Computed values

DFT (r2SCAN) run on Si₀.₅Ge₀.₅(001)/SiO₂ interface with Si₀.₅Ge₀.₅ pseudomorphically strained to Si, Si dangling bond (backed by two Si and one Ge, a model of the Pb1 centre) near the interface, 1.0 Å into the Si0.5Ge0.5 from interface 1, total charge 0, reaction: Si• + HF → Si-F + H (remark: one path at one site in one model; the released atom ends up bonded, not free; not checked against measurements) finished: formation energy of the initial state from the neutral dangling bond and gas-phase HF = -0.25 eV, FS energy referenced to the separated reactants, neutral dangling bond and gas-phase HF = -0.07 eV